First-principles data

When the (100) facet of LaCu2Ge2 (I4/mmm) (slab thickness = 4.2 Å) is calculated with PBE (remark: doubtful), the density of states within about 0.2 eV of the Fermi level is 0.339 states/eV per atom. We ran LDA on CoAl (R-3m) and found that its density of states within about 0.2 eV of the Fermi level is 0.971 states/eV per atom, its mean Fermi velocity is 3.342 10⁵ m/s, its spin polarisation near the Fermi level is -12.40 % and its largest spin moment on one atom is 0.516 μB. When the (100) facet of ordered Zr0.5Ti0.5Si (Pmn21) (slab thickness = 7.5 Å) is calculated with PBEsol, the density of states within about 0.2 eV of the Fermi level is 0.572 states/eV per atom. We ran PBEsol on the (110) facet of LaGaSb2 (C2221) (slab thickness = 12.8 Å) and found that its density of states within about 0.2 eV of the Fermi level is 0.420 states/eV per atom. In experiments on CoFe (Pm-3m), the ordered moment is 3 μB (B2, for Fe, ordered alloy, approximate value, polarised neutron diffraction). When B2 CoFe is calculated with PBE, the density of states within about 0.2 eV of the Fermi level is 0.748 states/eV per atom, the mean Fermi velocity is 3.745 10⁵ m/s, the spin polarisation near the Fermi level is -58.19 % and the largest spin moment on one atom is 2.742 μB. When the (10-10) surface of PdCo2 (P63/mmc) (7.2 Å film) is calculated with PBE, the density of states within about 0.2 eV of the Fermi level is 1.424 states/eV per atom, the spin polarisation near the Fermi level is -80.27 % and the largest spin moment on one atom is 2.041 μB. When the (001) facet of MnP-type PtSi (slab thickness = 12.0 Å) is calculated with PBE, the density of states within about 0.2 eV of the Fermi level is 0.294 states/eV per atom. When the (100) surface of VMnP (P4/nmm) (8.7 Å film) is calculated with PBEsol (remark: doubtful), the density of states within about 0.2 eV of the Fermi level is 0.883 states/eV per atom, the spin polarisation near the Fermi level is -3.26 % and the largest spin moment on one atom is 2.938 μB. When a (110) film of WSi2 (about 11 Å thick) is calculated with PBEsol, the density of states within about 0.2 eV of the Fermi level is 0.473 states/eV per atom. We ran PBE on a (001) film of LaSe (ca. 9 Å thick, outermost lanthanum exchanged for gadolinium) (remark: doubtful) and found that its density of states within about 0.2 eV of the Fermi level is 1.550 states/eV per atom and its spin polarisation near the Fermi level is -74.61 %. When the (10-10) facet of alpha-Hf (slab thickness = 16.4 Å) is calculated with rev-vdW-DF2, the density of states within about 0.2 eV of the Fermi level is 1.077 states/eV per atom. When a sheet of CoPI (Pca21) (2 monolayers) is calculated with rev-vdW-DF2, the density of states within about 0.2 eV of the Fermi level is 0.612 states/eV per atom.